Computed values

- monoclinic Gd2WO6 (space group P2/c, No. 13), at 300 K: r2SCAN frequency below which heat is carried in 100 nm grains (50%) 64 cm-1, frequency below which heat is carried in 100 nm grains (90%) 171 cm-1
- monoclinic TaS3 (space group P21/m, No. 11), at 300 K: r2SCAN+rVV10 frequency below which heat is carried in 100 nm grains (50%) 55 cm-1, frequency below which heat is carried in 100 nm grains (90%) 227 cm-1
- K5AuO2I2 (space group Pbam), at 300 K: r2SCAN+rVV10 frequency below which heat is carried in 100 nm grains (50%) 40 cm-1, frequency below which heat is carried in 100 nm grains (90%) 110 cm-1
- rhombohedral RbZn2(BO3)Br2 (space group R32, No. 155), at 300 K: r2SCAN frequency below which heat is carried in 100 nm grains (50%) 55 cm-1, frequency below which heat is carried in 100 nm grains (90%) 162 cm-1